GeRb2Te4Zn (I-42m) was studied in DFT-PBEsol, where its elastic constant C13 equals 8.15 GPa, its elastic constant C33 equals 52.27 GPa, its elastic constant C44 equals 6.87 GPa, its Poisson's ratio (Hill average) equals 0.285, its longitudinal speed of sound in a polycrystal equals 2.489 km/s and its transverse speed of sound in a polycrystal equals 1.364 km/s. Al4InN2P3 (R3m) was studied in SOGGA11, where its formation energy equals -0.54 eV/atom. Nb3Pd (Pm-3n) was studied in DFT-HSE06, where its density of states within about 0.2 eV of the Fermi level equals 0.882 states/eV per atom, its shear modulus (Hill average) equals 84.87 GPa, its Young's modulus (Hill average) equals 223.5 GPa, its elastic constant C11 equals 386.1 GPa, its elastic constant C12 equals 111.5 GPa and its elastic constant C44 equals 60.86 GPa. Within DFT-HSE06, NiTa2V (P4/mmm) (remark: without LO-TO splitting) is found to have a highest zone-center phonon frequency of 283 cm-1.